r2SCAN+rVV10 predicts that Al1 Pt2 Zn1 (space group P4/mmm) has an energy of formation of -0.85 eV per atom.
PBEsol gives Ho2 La1 Pr1 Sb2 Se2 (space group I4/mmm) an energy of formation of -1.53 eV per atom.